Simulation summary

| Crystal | Symmetry | Case | Functional | Work function [eV] |
|---|---|---|---|---|
| Pt7Cu | Fm-3m | (100) surface, ending in 4 Pt over Pt3Cu | DFT (r2SCAN) | 5.73 |
| PbRbIO6 | P6_322, hexagonal | (10-10) face, terminated by Pb (out of PbI), with 2 O, 2 O, I (out of PbI) and 2 O beneath | DFT (r2SCAN) | 6.22 |
| NbTa12O33 | C2, monoclinic | (20-1) face, O-terminated, with Ta (out of TaO), O, O, Ta and O beneath | DFT (r2SCAN) | 3.06 |
| Mg9Ca2Ba | R-3m, rhombohedral | (10-11) face, Ca-terminated, with Mg beneath | DFT (r2SCAN) | 2.86 |
| PdLa2Sb2 | P6_3mc, hexagonal | (0001) face, terminated by half a plane of La, with Sb, La and Pd beneath | r2SCAN+rVV10 | 1.69 |
| Pt2La3Si2N3 | I4/mmm, tetragonal | (101) face, Pt-terminated, with Si beneath | DFT (r2SCAN) | 3.46 |
| Zn3V | P4/mmm, tetragonal | (001) face, VZn-terminated, with 2 Zn beneath | DFT (r2SCAN) | 3.85 |
| LaYNiPd | Amm2 | (100) surface, ending in YPd over LaNi | DFT (r2SCAN) | 3.46 |
| AuPt2ZnO6 | Cmmm, orthorhombic | (021) face, terminated by 2 O, with O beneath | DFT (r2SCAN) | 6.18 |
| Zr4O | R-3 | (10-11) surface, ending in Zr over Zr, Zr, O, Zr, Zr, Zr and O | DFT (r2SCAN) | 3.25 |
| Ga3Ni2 | P-3m1, trigonal | (10-10) face, NiGa-terminated, with NiGa beneath | DFT (r2SCAN) | 4.45 |
| α-molybdenum diboride | P6/mmm, hexagonal | (0001) face, Mo-terminated, with 2 B beneath | DFT (r2SCAN) | 4.56 |
| IrRu2V | P1, triclinic | (1-10) face, IrRu2V-terminated, with IrRu2V beneath | DFT (r2SCAN) | 4.84 |
| D023 titanium trialuminide | - | (101) face, Al-terminated, with Al, Al and Ti beneath | DFT (r2SCAN) | 4.73 |
| PtY4S2 | Cmcm, orthorhombic | (001) face, terminated by half a plane of Y, with YPt beneath | DFT (r2SCAN) | 3.13 |
| T′-La2PdO4 | I4/mmm | (101) surface, ending in PdO over O | DFT (r2SCAN) | 5.10 |
| InCoMn2 | Imm2, orthorhombic | (010) face, InCoMn2-terminated, with InCoMn2 beneath | DFT (r2SCAN) | 4.33 |
| Rh5Ge3 | Pbam, orthorhombic | (110) face, terminated by 2 Rh, with 2 Ge beneath | DFT (r2SCAN) | 4.70 |
| Zn3Ni2Ge | Fd-3m, cubic | (110) face, NiZn2-terminated, with Ge beneath | DFT (r2SCAN) | 4.45 |
| Au2EuSi2 | I4/mmm, tetragonal | (101) face, terminated by half a plane of Eu, with Au beneath | DFT (r2SCAN) | 3.14 |
| AuCuRhMg | Pmmm, orthorhombic | (010) face, RhCu-terminated, with MgAu beneath | DFT (r2SCAN) | 4.80 |
| Co2LaCaGe4 | Amm2, orthorhombic | (001) face, Ge-terminated, with La beneath | DFT (r2SCAN) | 4.31 |
| GaCr3 | Pm-3n, cubic | (110) face, terminated by half a plane of Ga, with 2 Cr beneath | DFT (r2SCAN) | 4.26 |
| theta-CuAl2 | I4/mcm | (100) surface, ending in Cu over Al | DFT (r2SCAN) | 4.32 |